## Hf$_2$Mo$_3$Pt (No. 166)
PET-OMAD-S (machine-learned potential) results
heat of formation: -0.4 eV atom⁻¹

## ScHf$_2$N$_3$ (No. 71)
HSE06 hybrid DFT results
remark: doubtful: it includes the strain energy of another functional's geometry
heat of formation: -1.9 eV atom⁻¹

## NaIn$_3$P$_2$Te$_2$ (No. 115), -3% biaxial strain in the (001) plane
HISS results
wavenumber of the lowest-lying optical phonon at the Brillouin zone centre (negative if imaginary): 25.42 cm^-1

## Rh2CuSi (P4/mmm)
DFT (PBEsol) results
ρ$_{0λ}$ averaged over transport directions: 12.17 10⁻¹⁶ Ω m²
(ρλ)_ab: 11.21 10⁻¹⁶ Ω m²
ρλ product along [001]: 14.68 10⁻¹⁶ Ω m²
Poisson's ratio (Hill): 0.328
v$_L$ (polycrystal): 5.918 km s⁻¹
speed of sound (shear waves, polycrystal): 2.994 km s⁻¹